Simulation summary

A (110) film of Pt2CdZn (about 8 Å thick, with Li for the outermost Cd) was studied in PBEsol, where its mean distance to the nearest neighbour equals 2.600 Å, its height between the outermost atoms equals 6.420 Å and its distance from a replaced site to the nearest atom of the rest of the film equals 2.882 Å.
Within PBE+D3(BJ), an atomically thin sheet of β-zirconium nitride bromide (2L) is found to have a mean distance to the nearest neighbour of 2.391 Å, a height between the outermost atoms of 16.32 Å and a mean spacing of the layers of 9.755 Å.
Within PBEsol, a (100) slab of low cristobalite (silica) (film thickness 7.6 Å) is found to have a mean distance to the nearest neighbour of 1.633 Å, a distance between the film's outermost nuclei of 4.602 Å and a shortest distance between two atoms of 1.627 Å.
A (100) slab of LaSi2NbO8 [I-4m2, no. 119] (film thickness 10.3 Å) was studied in PBEsol, where its mean distance to the nearest neighbour equals 1.729 Å, its distance between the film's outermost nuclei equals 9.224 Å and its shortest distance between two atoms equals 1.589 Å.
A thin film exposing the (11-20) face of In2PSb (parent-cubic {110} orientation, thickness of about 9 Å, with replacement of the outermost antimony by arsenic) was studied in PBE, where its mean distance to the nearest neighbour equals 2.627 Å, its height between the outermost atoms equals 7.243 Å and its distance from a replaced site to the nearest atom of the rest of the film equals 2.673 Å.
A (010) slab of PdAuSn8 [C222, no. 21] (film thickness 17.4 Å) was studied in PBEsol, where its mean distance to the nearest neighbour equals 2.772 Å, its distance between the film's outermost nuclei equals 14.29 Å and its shortest distance between two atoms equals 2.726 Å.
Within PBEsol, a (110) slab of rocksalt zirconium carbide (film thickness 9.9 Å) is found to have a mean distance to the nearest neighbour of 2.230 Å, a distance between the film's outermost nuclei of 8.040 Å and a shortest distance between two atoms of 2.180 Å.
A (110) slab of Heusler Co2MnSi [Fm-3m, no. 225] (film thickness 5.9 Å) was studied in PBEsol, where its mean distance to the nearest neighbour equals 2.350 Å, its distance between the film's outermost nuclei equals 4.140 Å and its shortest distance between two atoms equals 2.281 Å.
Within PBEsol, a (11-20) slab of FeCo6 [R-3m, no. 166] (film thickness 4.9 Å) is found to have a mean distance to the nearest neighbour of 2.357 Å, a distance between the film's outermost nuclei of 3.794 Å and a shortest distance between two atoms of 2.344 Å.
A (010) slab of SnSiO4 [Cmmm, no. 65] (film thickness 12.9 Å) was studied in PBEsol, where its mean distance to the nearest neighbour equals 1.848 Å, its distance between the film's outermost nuclei equals 12.12 Å and its shortest distance between two atoms equals 1.747 Å.
Within PBEsol, a (110) slab of Mg3Zn2O5 [I4/mmm, no. 139] (film thickness 8.5 Å) is found to have a mean distance to the nearest neighbour of 2.101 Å, a distance between the film's outermost nuclei of 6.491 Å and a shortest distance between two atoms of 2.084 Å.
Within PBEsol, the (110) surface of TiWGe2Si2 [F222] (8.2 Å film) is found to have a mean distance to the nearest neighbour of 2.522 Å, a distance between the film's outermost nuclei of 7.860 Å and a shortest distance between two atoms of 2.478 Å.
A (100) slab of CoPd [Pmmn, no. 59] (film thickness 5.3 Å) was studied in PBEsol, where its mean distance to the nearest neighbour equals 2.414 Å, its distance between the film's outermost nuclei equals 4.021 Å and its shortest distance between two atoms equals 2.357 Å.
Within PBEsol, a (010) slab of ZrTiSi2 [Pmc2_1, no. 26] (film thickness 5.1 Å) is found to have a mean distance to the nearest neighbour of 2.508 Å, a distance between the film's outermost nuclei of 4.207 Å and a shortest distance between two atoms of 2.391 Å.
Within LDA, a (111) slab of bcc niobium (film thickness 7.5 Å) is found to have a mean distance to the nearest neighbour of 2.652 Å, a distance between the film's outermost nuclei of 5.938 Å and a shortest distance between two atoms of 2.562 Å.
Within PBEsol, the (11-20) surface of GaAl2As3 [P3m1] (8.0 Å film) is found to have a mean distance to the nearest neighbour of 2.443 Å, a distance between the film's outermost nuclei of 6.551 Å and a shortest distance between two atoms of 2.429 Å.